Ga2In8AsPSb8 [C222] / DFT-HSE06 / computed band gap: 0.22 eV
NbLuSe4 [C2/c] / DFT-PBEsol / energy of formation: -1.04 eV/atom
C18H16N4O2 [P-1], at p = 6 GPa / LMBJ / computed smallest direct gap: 1.738 eV
WHf2SSe5 [Cm], on the lattice of VHf2SSe5 / DFT (LDA) / density of states within about 0.2 eV of the Fermi level: 0.507 states/eV per atom